| crystal | space group | system | theory | remark | result |
|---|---|---|---|---|---|
| ZrO<sub>2</sub>:Ce (Pca2₁, Ce on 12.5% of cation sites) | - | (111) layer under equibiaxial strain of 0%, one Zr<sub>28</sub>Ce<sub>4</sub>O<sub>64</sub> special quasi-random cell, domain-wall-free polarization reversal through the tetragonal phase | HSE06 on r2SCAN+rVV10 geometries | - | calculated E<sub>gap</sub> (at the transition state) 4.01 eV |
| Al2 Sc1 | Fd-3m | unsupported Ø 1.19 nm nanowire with [110] axial orientation, made, 33 atoms per unit cell, composition Al<sub>22</sub>Sc<sub>11</sub>, T = 300 K, transport along the wire axis | DFT (r2SCAN) | not checked against measurements; magnetic here, unlike the bulk, perhaps spuriously | G<sub>ball</sub> 3.26 G₀; area-specific ballistic conductance G<sub>bal</sub>/A 0.227 ×10¹⁵ S/m²; ballistic conductance per unit area relative to bulk 0.417; (σ/τ)/(σ/τ)_bulk at equal constant τ 0.203; majority-spin fraction of the ballistic conductance 53 % |
| the reaction CH2CHCHCH2* → CH2CHCHCH* + H* on Ir(100) | - | - | optB88-vdW//rev-vdW-DF2 | not checked against measurements | energy of reaction with all species adsorbed separately -0.20 eV |
| additional F atom in a-Ti<sub>37</sub>Al<sub>27</sub>C<sub>36</sub> | - | avg. over cells, w/o tunneling | r2SCAN + harmonic transition-state theory | not checked against measurements; a site's energy may be too low, if the glass itself settled; a cell of the glass isn't fully settled; the settled glass's own saddles weren't calculated, which makes the barrier unsure; a most stable site has a host atom moved to another place, and a lower one may have been missed; the glass itself settled at a site, which makes this unsure; for H in metallic glasses such barriers are mostly above the measured ones; a learned potential made the glass; may be off by several orders of magnitude | diffusion coefficient at 25 °C as log₁₀(D/(m²/s)) -34.3; diffusion coefficient at 100 °C as log₁₀(D/(m²/s)) -28.8 |